According to PET-OMat-S (machine-learned potential), Al5As2P3 (space group R3m) has a shear modulus (Hill average) of 43.69 GPa, a Young's modulus (Hill average) of 109.9 GPa, an elastic constant C11 of 141.5 GPa, an elastic constant C12 of 46.95 GPa, an elastic constant C13 of 37.60 GPa and an elastic constant C33 of 152.5 GPa.